DFT results

Crystal; Space group; Theory; Result
tetragonal Au4YLa3; P4/mmm, No. 123; r2SCAN meta-GGA; "shear modulus 21.9 GPa; Young's modulus 59.9 GPa; Poisson ratio 0.37; density 10.4 g/cm³; hydrostatic bulk modulus 76.6 GPa; universal anisotropy index 0.05"
orthorhombic Hf2O; Pnnm, No. 58; r2SCAN meta-GGA; "electrons per atom (filled shells, Hf 5d) 2.8; band centre from the Fermi level (filled shells, Hf 5d) -2.36 eV; electrons per atom (filled shells, O 2p) 4.8; band centre from the Fermi level (filled shells, O 2p) -7.44 eV"
monoclinic GaSe2; Pm, No. 6; r2SCAN+rVV10; "gap slope with pressure 7.2 meV/GPa; calculated gap slope with log volume -0.16 eV; calculated least direct gap slope with log volume -0.32 eV; hydrostatic bulk modulus 22.3 GPa"
orthorhombic C4H6N2O3; P2_12_12_1, No. 19; r2SCAN+rVV10; "mean Bader charge (C) 0.58 e; mean Bader charge (H) 0.19 e; mean Bader charge (O) -1.03 e; mean Bader charge (N) -0.18 e"
rhombohedral tristrontium dinitride; R-3c, No. 167; r2SCAN meta-GGA; "energy above hull 37 meV/atom; cohesive energy 3.64 eV/atom; density 4.29 g/cm³"
cubic GaZnPtIr; F-43m, No. 216; r2SCAN meta-GGA; "electrons per atom (filled shells, Ga 4s) 1.2; band centre from the Fermi level (filled shells, Ga 4s) -8.54 eV; electrons per atom (filled shells, Ga 4p) 2.5; band centre from the Fermi level (filled shells, Ga 4p) -5.31 eV"
cubic WYSrKO6; F-43m, No. 216; r2SCAN meta-GGA; "electron density of states mass 3.9 m_e; effective density of conduction states at 300 K 1.9e+20 per cm³; distance to the next conduction band 0.00 eV; hole mass 2.4 m_e; hole density of states mass 7.8 m_e; effective density of valence states at 300 K 5.4e+20 per cm³"
rhombohedral rhodium(III) fluoride; R-3c, No. 167; r2SCAN + SOC; "valence spin splitting 0.00 meV; valence spin splitting coefficient α 0.00 eV Å; conduction spin splitting 0.00 meV; conduction spin splitting coefficient α 0.00 eV Å"
SrRhC2; Amm2; r2SCAN meta-GGA; "states at the Fermi level per eV per atom of its element (Sr 4d) 0.090; states at the Fermi level per eV per atom of its element (Rh 4d) 0.43; states at the Fermi level per eV per atom of its element (C 2p) 0.12"
pyrite-type osmium(IV) sulfide; Pa-3, No. 205; r2SCAN meta-GGA; "field gradient Vzz (S) 12.9 ×10²¹ V/m²; field gradient's asymmetry (S) 0.00; quadrupole coupling size (S) 21.7 MHz; highest NQR line (S) 10.8 MHz"
monoclinic AuBi2GdO6; P2/m, No. 10; r2SCAN meta-GGA; "nearest neighbours (Au–O) 2.00 Å; nearest neighbours (Bi–O) 2.22 Å; nearest neighbours (Gd–O) 2.42 Å"
cubic AcLiFr2Cl6; Fm-3m, No. 225; HSE06 hybrid DFT; "calculated least direct gap 6.39 eV; calculated band gap with spin-orbit coupling 6.37 eV; calculated least direct gap with spin-orbit coupling 6.37 eV"